Crystal, Space group, Theory, Result
tetragonal Ni15CuAl4, "P4/mmm, #123", r²SCAN, partial DOS of Ni 3d states at E_F per eV and Ni atom 0.64; partial DOS of Cu 3d states at E_F per eV and Cu atom 0.35; partial DOS of Al 3p states at E_F per eV and Al atom 0.14
orthorhombic copper diphosphide, "Pna21, #33", r²SCAN, partial DOS of Cu 3d states at E_F per eV and Cu atom 0.19; partial DOS of P 3p states at E_F per eV and P atom 0.35
SrMg10Ag2, Fmmm, r²SCAN, partial DOS of Sr 4d states at E_F per eV and Sr atom 1.81; partial DOS of Ag 4d states at E_F per eV and Ag atom 0.051
NbFe4Pd, F-43m, r²SCAN, partial DOS of Nb 4d states at E_F per eV and Nb atom 0.70; partial DOS of Fe 3d states at E_F per eV and Fe atom 0.32; partial DOS of Pd 4d states at E_F per eV and Pd atom 0.15
trigonal Ti8C3N3S2, "P-3m1, #164", r²SCAN, partial DOS of Ti 3d states at E_F per eV and Ti atom 0.51; partial DOS of C 2p states at E_F per eV and C atom 0.061; partial DOS of N 2p states at E_F per eV and N atom 0.059; partial DOS of S 3p states at E_F per eV and S atom 0.051
SrPd3Rh4O12, Im-3, r²SCAN, partial DOS of Sr 4d states at E_F per eV and Sr atom 0.060; partial DOS of Pd 4d states at E_F per eV and Pd atom 1.00; partial DOS of Rh 4d states at E_F per eV and Rh atom 0.79; partial DOS of O 2p states at E_F per eV and O atom 0.39
tetragonal Mg2In5, "P4/mbm, #127", r²SCAN, partial DOS of In 5s states at E_F per eV and In atom 0.087; partial DOS of In 5p states at E_F per eV and In atom 0.43
Ni2AgIn2, P4/mbm, r²SCAN, partial DOS of Ni 3d states at E_F per eV and Ni atom 0.57; partial DOS of Ag 4d states at E_F per eV and Ag atom 0.051; partial DOS of In 5s states at E_F per eV and In atom 0.051; partial DOS of In 5p states at E_F per eV and In atom 0.35
orthorhombic La2CuMnS5, "Cmc21, #36", r²SCAN, partial DOS of La 5d states at E_F per eV and La atom 0.10; partial DOS of La 4f states at E_F per eV and La atom 0.024; partial DOS of Cu 3d states at E_F per eV and Cu atom 0.58; partial DOS of Mn 3d states at E_F per eV and Mn atom 0.53; partial DOS of S 3p states at E_F per eV and S atom 0.33
monoclinic La4Ga2Ge5, "P2/m, #10", r²SCAN, partial DOS of La 5d states at E_F per eV and La atom 0.51; partial DOS of La 4f states at E_F per eV and La atom 0.063; partial DOS of Ga 4s states at E_F per eV and Ga atom 0.013; partial DOS of Ga 4p states at E_F per eV and Ga atom 0.15; partial DOS of Ge 4s states at E_F per eV and Ge atom 0.026; partial DOS of Ge 4p states at E_F per eV and Ge atom 0.17
rhombohedral YScS2, "R3m, #160", r²SCAN, partial DOS of Y 4d states at E_F per eV and Y atom 0.30; partial DOS of Sc 3d states at E_F per eV and Sc atom 0.40; partial DOS of S 3p states at E_F per eV and S atom 0.021
rhombohedral CuZnS2, "R3m, #160", r²SCAN, partial DOS of Cu 3d states at E_F per eV and Cu atom 0.65; partial DOS of Zn 3d states at E_F per eV and Zn atom 0.030; partial DOS of S 3p states at E_F per eV and S atom 0.54
Sr2IrCu3Ge4, P-4m2, r²SCAN, partial DOS of Sr 4d states at E_F per eV and Sr atom 0.39; partial DOS of Ir 5d states at E_F per eV and Ir atom 0.76; partial DOS of Cu 3d states at E_F per eV and Cu atom 0.13; partial DOS of Ge 4s states at E_F per eV and Ge atom 0.056; partial DOS of Ge 4p states at E_F per eV and Ge atom 0.41
hexagonal TlInBi, "P-6m2, #187", r2SCAN+rVV10, partial DOS of Tl 6s states at E_F per eV and Tl atom 0.082; partial DOS of Tl 6p states at E_F per eV and Tl atom 0.25; partial DOS of In 5s states at E_F per eV and In atom 0.099; partial DOS of In 5p states at E_F per eV and In atom 0.36; partial DOS of Bi 6s states at E_F per eV and Bi atom 0.040; partial DOS of Bi 6p states at E_F per eV and Bi atom 0.47
monoclinic Hf5TiC6, "C2/m, #12", r²SCAN, partial DOS of Hf 5d states at E_F per eV and Hf atom 0.077; partial DOS of Ti 3d states at E_F per eV and Ti atom 0.13; partial DOS of C 2p states at E_F per eV and C atom 0.15
orthorhombic Mg3Rh5, "Cmmm, #65", r²SCAN, partial DOS of Rh 4d states at E_F per eV and Rh atom 1.34
YNiGa6, P4/mmm, r²SCAN, partial DOS of Y 4d states at E_F per eV and Y atom 0.30; partial DOS of Ni 3d states at E_F per eV and Ni atom 0.21; partial DOS of Ga 4s states at E_F per eV and Ga atom 0.056; partial DOS of Ga 4p states at E_F per eV and Ga atom 0.15
orthorhombic SbSe, "Imm2, #44", r2SCAN+rVV10, partial DOS of Sb 5s states at E_F per eV and Sb atom 0.004; partial DOS of Sb 5p states at E_F per eV and Sb atom 0.033; partial DOS of Se 4p states at E_F per eV and Se atom 0.026
tetragonal Y2Pt3AgSn4, "P-4m2, #115", r²SCAN, partial DOS of Y 4d states at E_F per eV and Y atom 0.62; partial DOS of Pt 5d states at E_F per eV and Pt atom 0.22; partial DOS of Ag 4d states at E_F per eV and Ag atom 0.071; partial DOS of Sn 5s states at E_F per eV and Sn atom 0.042; partial DOS of Sn 5p states at E_F per eV and Sn atom 0.31
tetragonal Sc5Co4Au, "P4/mmm, #123", r²SCAN, partial DOS of Sc 3d states at E_F per eV and Sc atom 0.31; partial DOS of Co 3d states at E_F per eV and Co atom 0.13; partial DOS of Au 5d states at E_F per eV and Au atom 0.062
Ti3PtC, R-3c, r²SCAN, partial DOS of Ti 3d states at E_F per eV and Ti atom 0.41; partial DOS of Pt 5d states at E_F per eV and Pt atom 0.099; partial DOS of C 2p states at E_F per eV and C atom 0.046
hexagonal HfZrAl, "P63/mmc, #194", r²SCAN, partial DOS of Hf 5d states at E_F per eV and Hf atom 0.95; partial DOS of Zr 4d states at E_F per eV and Zr atom 1.24; partial DOS of Al 3p states at E_F per eV and Al atom 0.21
orthorhombic Ba4Cu2Si21, "Ama2, #40", r²SCAN, partial DOS of Ba 5d states at E_F per eV and Ba atom 0.26; partial DOS of Cu 3d states at E_F per eV and Cu atom 0.027; partial DOS of Si 3p states at E_F per eV and Si atom 0.12
orthorhombic TiV2Ga3, "Cmmm, #65", r²SCAN, partial DOS of Ti 3d states at E_F per eV and Ti atom 0.63; partial DOS of V 3d states at E_F per eV and V atom 0.66; partial DOS of Ga 4s states at E_F per eV and Ga atom 0.011; partial DOS of Ga 4p states at E_F per eV and Ga atom 0.12